Computed values

MoNi2Cu (space group I4/mmm) was studied in r2SCAN meta-GGA, where its site magnetic moment (max.) equals 0.39 μB, its Js equals 0.28 T, its absolute value of the spin polarization at EF equals 27 % and its energy of the lowest non-ferromagnetic order relative to the ferromagnetic state equals 16 meV per magnetic atom. Within r2SCAN meta-GGA, TiVMn2 (space group Fm-3m) is found to have a site magnetic moment (max.) of 1.95 μB, a Js of 0.19 T and an absolute value of the spin polarization at EF of 67 %. Fe₂NbSb (space group Pmn2₁, No. 31) was studied in r2SCAN+rVV10 (remark: the magnetic order is undecided), where its site magnetic moment (max.) equals 2.90 μB, its Js equals 0.00 T, its absolute value of the spin polarization at EF equals 0.00 % and its energy of the lowest non-ferromagnetic order relative to the ferromagnetic state equals -95 meV per magnetic atom. YScFe2CoIr (space group Cm) was studied in r2SCAN meta-GGA, where its site magnetic moment (max.) equals 2.81 μB, its Js equals 0.72 T, its absolute value of the spin polarization at EF equals 44 % and its energy of the lowest non-ferromagnetic order relative to the ferromagnetic state equals 85 meV per magnetic atom. Within r2SCAN+U, ZnNi₄O₈ (space group R-3m, No. 166) is found to have a site magnetic moment (max.) of 1.68 μB, a Js of 0.00 T and an energy of the lowest non-ferromagnetic order relative to the ferromagnetic state of -11 meV per magnetic atom. Within DFT (PBEsol), MoMnC (space group P21/c) is found to have a site magnetic moment (max.) of 1.53 μB, a Js of 0.00 T, an absolute value of the spin polarization at EF of 0.00 % and an energy of the lowest non-ferromagnetic order relative to the ferromagnetic state of -9 meV per magnetic atom. Mn3Ga3C (space group Pbcm) was studied in DFT (PBEsol), where its site magnetic moment (max.) equals 1.79 μB, its Js equals 0.01 T and its absolute value of the spin polarization at EF equals 70 %. Within r2SCAN+U, α-Fe₂O₃ is found to have a site magnetic moment (max.) of 3.89 μB, a Js of 0.00 T and an energy of the lowest non-ferromagnetic order relative to the ferromagnetic state of -254 meV per magnetic atom. As measured, it has an ordered moment of 4.9 μB (α, for Fe, 4.2 K) and a saturation magnetisation of 0.00276 T (hematite (α), weak moment from spin canting).